Calculated properties

HSE06+D3 predicts that Ga2TeSe in P3m1 (P3m1 order with 33% unlike pairs) has an energy relative to the P-6m2 order with 33% unlike pairs of 0.695 meV/atom.